DFT results

Rb2SrZn2S4 [C2/m], on the lattice of Cs2SrZn2S4
functional: RS-DDH
calculated band gap: 3.8 eV